DFT results

r2SCAN meta-GGA run on TiPtAu (No. 129) finished: heat of formation = -0.78 eV per atom
r²SCAN+rVV10 run on Pt4AgGe (No. 2) finished: heat of formation = -0.21 eV per atom
r2SCAN meta-GGA run on K4Na6Ba2O7 (No. 164) finished: heat of formation = -1.56 eV per atom
DFT (PBE) run on Co3ZnC (No. 221) finished: heat of formation = -0.02 eV per atom
r2SCAN meta-GGA run on La2NiPd (No. 38) finished: heat of formation = -0.54 eV per atom
r2SCAN meta-GGA run on YIr3B2 (C2/m) finished: heat of formation = -0.53 eV per atom
r2SCAN meta-GGA run on Ba2MoO5 (No. 62) finished: heat of formation = -2.82 eV per atom
r2SCAN meta-GGA run on Pr4H (No. 221) finished: heat of formation = -0.20 eV per atom
DFT (PBEsol) run on BaNiAs (P213) finished: heat of formation = -0.77 eV per atom
r2SCAN meta-GGA run on LuBi3O6 (No. 148) finished: heat of formation = -1.86 eV per atom
r2SCAN meta-GGA run on La2Cu3As3 (No. 182) finished: heat of formation = -0.78 eV per atom
r²SCAN+rVV10 run on 1T-silicon ditelluride (No. 164) finished: heat of formation = 0.04 eV per atom